Calculated properties

According to r²SCAN+U, the (131) FeCu₂Na₃O₆ surface (C2/m, No. 12) has a surface energy of 0.7 J/m².
At the Boltzmann equation in r²SCAN+U level, gallium vanadate (Cmcm, No. 63) (temperature: 300) shows a mean lattice thermal conductivity in r2SCAN+U at 300 K of 12.7 W/(m K), a lattice thermal conductivity in its worst direction at 300 K by the Boltzmann equation in r2SCAN+U of 11.04 W/(m K), a ratio of the best direction's lattice thermal conductivity to the worst's at 300 K by the Boltzmann equation in r2SCAN+U of 1.37, a mean width of the phonons, as a share of their frequency, at 300 K by the Boltzmann equation in r2SCAN+U of 1.64 % and a share of the lattice thermal conductivity that is tunnelling between modes at 300 K by the Boltzmann equation in r2SCAN+U of 2.75 %.
According to r²SCAN, for the best-conducting or the mean polarisation, niobium digermanide (P6₂22, No. 180) (remark: above a zero of ε1 at 0.76 eV that is too damped to count) has an energy of the lowest plasmon for the best-conducting or the mean polarisation of 19.34 eV.
According to r2SCAN, the (100) γ-gallium surface (Cmcm, No. 63) has a surface energy of 0.7 J/m². When Ga (Cmce) is measured, the mean surface energy is 0.767 J/m² (283 to 293 K).